Calculated properties

compound	symmetry	experiment	theory	result
Hg3In2Se6	R3	-	r2SCAN+rVV10	density 6.83 g/cm³; energy above competing phases 22 meV/atom; cohesive energy 2.59 eV/atom
monoclinic C5H10N2F2	C2/c	-	r2SCAN+rVV10	density 1.48 g/cm³; energy above competing phases 262 meV/atom; cohesive energy 4.24 eV/atom
weberite-type Na2Te2O7	-	-	r²SCAN	density 5.01 g/cm³; energy above competing phases -51 meV/atom; cohesive energy 3.80 eV/atom
Sc2Al	P63/mmc	-	r²SCAN	density 3.04 g/cm³; energy above competing phases -20 meV/atom; cohesive energy 4.26 eV/atom; states at Fermi level 0.90 per eV per atom
monoclinic Bi4Na2O7	C2/c	-	r²SCAN	density 6.60 g/cm³; energy above competing phases 0 meV/atom; cohesive energy 3.80 eV/atom
tetragonal AlKTe2	I4/mcm	-	r²SCAN	density 4.07 g/cm³; cohesive energy 3.21 eV/atom
trigonal Ba3Si6O9N4	P3	-	r²SCAN	density 4.18 g/cm³; energy above competing phases -14 meV/atom; cohesive energy 6.22 eV/atom
tetragonal FeBiO3	P4mm	FeBiO3 (phase not stated): density = 8.38 g/cm³ (ceramic, X-ray density, nominal composition, minor impurity phases present, X-ray diffraction)	r2SCAN+U	density 7.83 g/cm³; energy above competing phases 19 meV/atom
tetragonal SrLi2SiS4	I-42m	density = 2.661 g/cm³ (tetragonal, X-ray density)	r²SCAN	density 2.61 g/cm³; energy above competing phases -25 meV/atom; cohesive energy 4.26 eV/atom
cubic AgNi4Sc	F-43m	-	r²SCAN	density 8.29 g/cm³; energy above competing phases 1 meV/atom; cohesive energy 4.52 eV/atom; states at Fermi level 0.79 per eV per atom
orthorhombic ScSbTe3	Pnma	-	r2SCAN+D4	density 5.57 g/cm³; energy above competing phases 22 meV/atom
triclinic WAgO4	P-1	-	r2SCAN+U	density 7.69 g/cm³; energy above competing phases 23 meV/atom
cubic Sr3SbBr3	Pm-3m	-	r²SCAN	density 3.90 g/cm³; energy above competing phases -6 meV/atom; cohesive energy 3.74 eV/atom
orthorhombic TaAcO4	Cmc21	-	r²SCAN	density 9.18 g/cm³; energy above competing phases -86 meV/atom; cohesive energy 7.34 eV/atom
tetragonal CrCs2F6	I4/mmm	-	r²SCAN	density 3.98 g/cm³; energy above competing phases -49 meV/atom; cohesive energy 4.15 eV/atom
trigonal Al2MoTi3	P-3m1	-	r²SCAN	density 5.10 g/cm³; energy above competing phases -30 meV/atom; cohesive energy 4.90 eV/atom; states at Fermi level 0.34 per eV per atom